* AlIrMo2Ru4 in R-3m: MACE-MPA-0 (machine-learned potential) (remark: without LO-TO splitting) maximum zone-center phonon frequency (no LO-TO splitting) 420 cm-1
* MoRh2Al in P4/mmm: PET-OMAD-S (machine-learned potential) (remark: without LO-TO splitting) maximum zone-center phonon frequency (no LO-TO splitting) 341 cm-1